Ba₂Sc₂O₅ (P4/mmm) / MACE-MPA-0 (machine-learned potential) / formation energy -3.24 eV/atom
Sc2MnAlO6 (R3) / PBEsol / formation energy -2.96 eV/atom
NbMo₂Pt₂Si₆ (Cm) / PET-OMat-S (machine-learned potential) / formation energy -0.36 eV/atom
ZnV₂S₆ (C2/m) / r²SCAN+D3(BJ) (remark: doubtful: it includes the strain energy of another functional's geometry) / formation energy -0.77 eV/atom
Bi2Se3O10 (C2/c) / HSE06 (remark: doubtful: it includes the strain energy of another functional's geometry) / formation energy -0.94 eV/atom
ordered SrMg₀.₂₅Zn₀.₇₅Ge (C2/m) / PET-OMat-S (machine-learned potential) / formation energy -0.50 eV/atom
CSe₂ (carbon diselenide) (P3̄m1) / optB88-vdW / formation energy 1.37 eV/atom
SnGe2C3Si2 (P1) / N12 / formation energy 0.40 eV/atom
Ti₄ZrSiN₂ (P6̄m2) / BEEF-vdW / formation energy -1.02 eV/atom
MnCrIr2 (P2/m) / PET-OMat-S (machine-learned potential) / formation energy -0.24 eV/atom
Cu₂MnZrS₄ (Fmm2) / SevenNet-0+D3(BJ) (machine-learned potential) / formation energy -0.76 eV/atom
ordered Mg₀.₅Hg₀.₅Se (R3m) / r²SCAN-L / formation energy -0.77 eV/atom